- Co1 Pt1 Si4 in R-3m, rhombohedral: DFT (PBE) electronic DOS in a window of about ±0.2 eV centered on the Fermi energy 0.195 states/eV per atom, Voigt–Reuss–Hill shear modulus 48.71 GPa, Young's modulus (Voigt–Reuss–Hill average) 132.8 GPa, elastic constant C11 233.2 GPa, elastic constant C12 111.3 GPa, elastic constant C13 131.3 GPa
- Zn2C in P42/mnm, (001) surface, 6.6 Å film: PBEsol+D3(BJ) electronic DOS in a window of about ±0.2 eV centered on the Fermi energy 0.220 states/eV per atom
- ordered Ta0.5Nb0.5As0.5P0.5 in Imm2, orthorhombic: DFT (LDA) electronic DOS in a window of about ±0.2 eV centered on the Fermi energy 0.142 states/eV per atom
- La1 Rh1 Si3 (100) surface in I4mm, tetragonal, 4.2 Å thick film: DFT (r2SCAN) electronic DOS in a window of about ±0.2 eV centered on the Fermi energy 0.587 states/eV per atom
- Au1 Sn4 (110) surface in Ccce, orthorhombic, 8.5 Å thick film: DFT (LDA) (remark: doubtful) electronic DOS in a window of about ±0.2 eV centered on the Fermi energy 0.444 states/eV per atom
- Ga1 In2 (010) surface in Fmmm, orthorhombic, 9.5 Å thick film: DFT (PBEsol) (remark: doubtful) electronic DOS in a window of about ±0.2 eV centered on the Fermi energy 0.452 states/eV per atom
- S2 Se2 Sn1 Ti1 in Pm, monoclinic, free-standing 2D crystal, layer count 2: PBE+rVV10L electronic DOS in a window of about ±0.2 eV centered on the Fermi energy 0.196 states/eV per atom
- Se1 Ti1 (100) surface in Pnma, orthorhombic, 6.4 Å thick film: DFT (PBEsol) electronic DOS in a window of about ±0.2 eV centered on the Fermi energy 0.908 states/eV per atom
- Cu2 Mg1 O3 (010) surface in Pmmn, orthorhombic, 9.5 Å thick film: DFT (PBEsol) electronic DOS in a window of about ±0.2 eV centered on the Fermi energy 0.474 states/eV per atom, DOS spin polarization near EF 1.38 %, maximum site-projected spin moment 0.306 Bohr magnetons
- PtNiSi2 in Pmn21: WC electronic DOS in a window of about ±0.2 eV centered on the Fermi energy 0.282 states/eV per atom
- Hf1 Si2 (100) surface in Fddd, orthorhombic, 3.8 Å thick film: DFT (PBE) electronic DOS in a window of about ±0.2 eV centered on the Fermi energy 0.555 states/eV per atom
- HfZr2N3 in Immm, (001) surface, 14.4 Å film: DFT (PBE) electronic DOS in a window of about ±0.2 eV centered on the Fermi energy 0.363 states/eV per atom
- Ta in Im-3m, (110) surface, 7.0 Å film: LDA (VWN) electronic DOS in a window of about ±0.2 eV centered on the Fermi energy 1.304 states/eV per atom
- O2 Sn1, (100)-oriented slab, about 7 Å thick, with selenium in place of the outermost oxygen: DFT (PBEsol) electronic DOS in a window of about ±0.2 eV centered on the Fermi energy 0.190 states/eV per atom
- cubic ZrC (001) surface, 18.8 Å thick film: DFT (PBE) electronic DOS in a window of about ±0.2 eV centered on the Fermi energy 0.138 states/eV per atom
- Nb1 Se4 W1 in Pmmn, orthorhombic, free-standing 2D crystal, layer count 2: DFT (LDA) electronic DOS in a window of about ±0.2 eV centered on the Fermi energy 0.560 states/eV per atom
- As1 Co2 I1 (11-20) surface in P-6m2, hexagonal, 9.0 Å thick film: DFT (r2SCAN) electronic DOS in a window of about ±0.2 eV centered on the Fermi energy 0.844 states/eV per atom
- Ge2 Hf1 Ni1 (100) surface in Pmn21, orthorhombic, 5.8 Å thick film: DFT (PBEsol) electronic DOS in a window of about ±0.2 eV centered on the Fermi energy 0.576 states/eV per atom
- ZrSnTe in P4/nmm, (100) surface, 6.2 Å film: DFT (PBEsol) (remark: doubtful) electronic DOS in a window of about ±0.2 eV centered on the Fermi energy 0.918 states/eV per atom
- CaGe in Cmcm, (001) surface, 11.8 Å film: DFT (r2SCAN) (remark: doubtful) electronic DOS in a window of about ±0.2 eV centered on the Fermi energy 0.206 states/eV per atom
- B2 Ta3, (100)-oriented slab, slab thickness of about 9 Å: DFT (PBE) electronic DOS in a window of about ±0.2 eV centered on the Fermi energy 0.525 states/eV per atom
- body-centered cubic Mo: DFT (PBE) electronic DOS in a window of about ±0.2 eV centered on the Fermi energy 0.632 states/eV per atom, ⟨vF⟩ 7.824 10⁵ m/s
- Cu1 I2 O2 Sr2 in I4/mmm, tetragonal, free-standing 2D crystal, layer count 3: DFT (LDA) (remark: doubtful) electronic DOS in a window of about ±0.2 eV centered on the Fermi energy 0.157 states/eV per atom
- Au1 In1 Sn1 (110) surface in I4mm, tetragonal, 9.3 Å thick film: DFT (PBE) electronic DOS in a window of about ±0.2 eV centered on the Fermi energy 0.509 states/eV per atom
- Zr3CN2 in Immm: PW91 electronic DOS in a window of about ±0.2 eV centered on the Fermi energy 0.295 states/eV per atom
- Ge2 Hf1, (001)-oriented slab, slab thickness of about 9 Å: DFT (LDA) electronic DOS in a window of about ±0.2 eV centered on the Fermi energy 0.358 states/eV per atom
- Au3 Bi1 in Pmmn, orthorhombic: DFT (PBE) electronic DOS in a window of about ±0.2 eV centered on the Fermi energy 0.440 states/eV per atom
- bcc Fe in Im-3m, (001) surface, 12.5 Å film: DFT (PBE) electronic DOS in a window of about ±0.2 eV centered on the Fermi energy 1.111 states/eV per atom, DOS spin polarization near EF 0.96 %, maximum site-projected spin moment 3.069 Bohr magnetons
- orthorhombic NiGe (100) surface, 10.6 Å thick film: DFT (LDA) electronic DOS in a window of about ±0.2 eV centered on the Fermi energy 0.462 states/eV per atom
- C1 N1 Ti4 (100) surface in I-4m2, tetragonal, 6.2 Å thick film: DFT (PBEsol) electronic DOS in a window of about ±0.2 eV centered on the Fermi energy 0.741 states/eV per atom
- Co1 Rh1 in R-3m, rhombohedral: DFT (PBE) electronic DOS in a window of about ±0.2 eV centered on the Fermi energy 1.496 states/eV per atom, ⟨vF⟩ 3.575 10⁵ m/s, DOS spin polarization near EF -23.72 %, maximum site-projected spin moment 1.795 Bohr magnetons
- Sc2 V1 (11-20) surface in P-6m2, hexagonal, 9.4 Å thick film: DFT (PBE) electronic DOS in a window of about ±0.2 eV centered on the Fermi energy 1.081 states/eV per atom, DOS spin polarization near EF -33.12 %, maximum site-projected spin moment 2.768 Bohr magnetons